Calculations on substitutional cobalt on the copper site (CoCu) in Bi1 Cu1 Sr1 (space group P6_3/mmc, #194) (1 in 8) with MACE-MPA-0 (machine-learned potential) yield a ΔE_sub of 0.98 eV.
With HSE06 hybrid DFT, we obtain for substitutional tellurium on the indium site (Te_In) (site 1 of 2) in InVO4-I (12.5% Te) a calculated maximum gap around the Fermi energy of 2.280 eV, a calculated HOMO-LUMO gap of 1.462 eV, a net μ_spin per cell of 1 μB and a max. atomic spin moment ms of 0.160 μB.
With r2SCAN meta-GGA, we obtain for Bi1 Co2 Cu2 In2 Sb1 (space group Pm, #6) a formation energy of 0.20 eV atom⁻¹.
Calculations on the (11-20) surface of GaB3N3P (space group P3m1) (5.8 Å film) with rev-vdW-DF2 yield a valence band maximum below the vacuum level of 5.09 eV.
Calculations on C1 Ge5 Si8 Sn2 (space group Pm, #6) with SCAN+rVV10 (remark: doubtful: it includes the strain energy of another functional's geometry) yield a mixing enthalpy with respect to R3m Si4C3Sn and R3m Si4Ge3Sn of 113.7 meV per atom.
Calculations on a neutral aluminum monovacancy (VAl) in Al2 In3 N5 (space group I-4m2, #119) (50-atom cell, from the pure elements) with GGA-PBEsol yield a defect formation energy of 8.99 eV.
Calculations on a neutral Fe vacancy (site 1 of 2) in Ba2LaFe3O9 (space group P-3m1) (45-atom cell) with vdW-DF-C09 yield a D(E) averaged from about 0.4 eV below to about 0.4 eV above EF of 0.239 states/eV per atom, a spin polarisation near the Fermi level of -24.31 %, a net μ_spin per cell of 27.24 μB and a max. atomic spin moment ms of 3.049 μB.
Calculations on substitutional sulfur on the selenium site (SSe) (site 3 of 4) in Pb2 Se3 Sn1 (space group P2/m, #10) (1 in 12) with HSE06 hybrid DFT (remark: doubtful: the cells may differ in a second way, such as a distortion that only some of them made, so their differences needn't come from the stated change) yield a ΔE_sub of 0.07 eV.
Calculations on substitutional tantalum on the zirconium site (TaZr) in Hf1 Si8 Ti1 Zr2 (space group Amm2, #38) (1 in 8) with GGA-PBEsol yield a D(E) averaged from about 0.4 eV below to about 0.4 eV above EF of 0.296 states/eV per atom.
Calculations on substitutional rhodium on the niobium site (RhNb) in D022 NbAl3 (1 in 9) with HSE12s yield a D(E) averaged from about 0.4 eV below to about 0.4 eV above EF of 0.132 states/eV per atom.
With r2SCAN meta-GGA, we obtain for a (110) slab of Au1 Pd1 Zr4 (space group P4/mmm, #123) (7.0 Å film) a WF of 3.74 eV.
With v2-sregTM, we obtain for the (0001) surface of Fe2Al (space group P-3m1) (12.7 Å film) a magnetization M of 1.44 μB per atom.
Calculations on a two-dimensional (2D) nanosheet of Ge1 Se3 Sn1 (space group P-31m, #162) (2 layers) with DFT-LDA yield a D(E) averaged from about 0.2 eV below to about 0.2 eV above EF of 0.472 states/eV per atom.
Calculations on a slab model of the (010) surface of Cd1 Ge1 N2 (about 14 Å thick (on the ordered crystal's own axes)) with HSE06 hybrid DFT yield a calculated band gap Eg of 2.18 eV.
Calculations on Ag1 Au3 Cu2 Ga4 (space group Amm2, #38) with GGA-PBEsol (remark: doubtful: it relaxed to a cell whose proportions differ from the given one's by over 8%) yield a D(E) averaged from about 0.4 eV below to about 0.4 eV above EF of 0.294 states/eV per atom, a maximum zone-centre phonon frequency ω_max of the modelled cell of 223.0 cm^-1 and a mixing enthalpy with respect to I4mm Ag2CuGa2 and I4mm Au2CuGa2 of -3.282 meV per atom.
Calculations on a (110) slab of Pd1 Rh3 (space group P4/mmm, #123) (3.8 Å film) with r2SCAN+SOC (remark: doubtful: it includes the strain energy of another functional's geometry) yield a surface energy per unit area of 2.39 J/m2.
With MS0, we obtain for a (100) slab of Au2 Ca2 Zn1 (space group P4/mbm, #127) (3.7 Å film) (remark: doubtful) a D(E) averaged from about 0.2 eV below to about 0.2 eV above EF of 0.499 states/eV per atom.
Calculations on Al9 Ni4 Pt2 (space group R3, #146) with EAM (force field) yield a maximum zone-centre phonon frequency ω_max of the modelled cell of 353.6 cm^-1 and a mixing enthalpy with respect to P-3m1 Al3Ni2 and P-3m1 Al3Pt2 of -2.202 meV per atom.
With r2SCAN meta-GGA, we obtain for a (100) slab of Ga2 Ni2 Sr1 (space group P4/nmm, #129) (6.3 Å film) a D(E) averaged from about 0.2 eV below to about 0.2 eV above EF of 0.492 states/eV per atom.
With GGA-PBEsol, we obtain for Al6NP4As (space group Pm) a calculated HOMO-LUMO gap of 0.146 eV.
With SevenNet-l3i5 (machine-learned potential), we obtain for Cs3TeO4F (space group P-43m) an average volume per atom of 27.5 Å³/atom.
Calculations on Hf4 Se10 Ta1 (space group P-3m1, #164) with rVV10 yield a bulk modulus K of 37 GPa.
With HISS, we obtain for a (010) slab of Au3 Pd4 (space group Immm, #71) (3.9 Å film) (remark: doubtful: it includes the strain energy of another functional's geometry) a surface energy per unit area of 1.34 J/m2.
With PBEsol+DMFT, we obtain for a (110) slab of As1 C1 Cr3 (space group Cmcm, #63) (5.6 Å film) (remark: not the ground state) a largest local d moment surviving at long times in the paramagnet of 3.917 μB and an instantaneous d-shell moment (maximum over sites) of 4.073 μB.
With HSE06 hybrid DFT, we obtain for B3 Be3 F4 Li1 O9 Sr3 (space group R3m, #160) a calculated maximum gap around the Fermi energy of 6.817 eV and a calculated HOMO-LUMO gap of 6.817 eV.
Calculations on Al8 Fe3 Ni1 Zr6 (space group P-1, #2) (far pair) with GGA-PBEsol (remark: not the ground state) yield a D(E) averaged from about 0.4 eV below to about 0.4 eV above EF of 0.874 states/eV per atom.
Calculations on Ag1 Pt3 Ta1 (space group Cm, #8) with GGA-PBEsol yield a D(E) averaged from about 0.4 eV below to about 0.4 eV above EF of 0.555 states/eV per atom, a shear modulus (VRH average) of 93.58 GPa, a Young's modulus (Voigt–Reuss–Hill average) of 249.1 GPa, a maximum zone-centre phonon frequency ω_max of the modelled cell of 195.9 cm^-1, a mixing enthalpy with respect to I4/m TaAg4 and I4/m TaPt4 of -87.52 meV per atom and a νH of 0.331.
With r2SCAN+rVV10, we obtain for a neutral bromine monovacancy (VBr) (next to 2 K, 3 Rb and 1 Tl) in Br4 K1 Rb2 Tl1 (space group P2/m, #10) (32-atom cell, from the pure elements) a defect formation energy of 4.34 eV.
With r2SCAN meta-GGA, we obtain for a (110) slab of Cu1 Hf1 Zr2 (space group P4/mmm, #123) (6.7 Å film) a mean NN distance of 2.824 Å, a slab thickness between the outermost nuclei of 4.429 Å and a minimum interatomic distance of 2.713 Å.
With PET-OMat-S (machine-learned potential), we obtain for a (100) slab of Al1 Fe2 Zn1 (space group I-4m2, #119) (7.2 Å film) a surface energy per unit area of 1.83 J/m2.
With GGA-PBEsol, we obtain for substitutional titanium on the niobium site (TiNb) (site 3 of 5) in Nb12 Sb3 Ta1 (space group Pmmm, #47) (8.33% Ti) a D(E) averaged from about 0.4 eV below to about 0.4 eV above EF of 0.839 states/eV per atom.
With vdW-DF3-opt2, we obtain for a (010) slab of K1 Na2 P1 (space group Pmmn, #59) (16.0 Å film) a calculated direct band gap of 0.302 eV.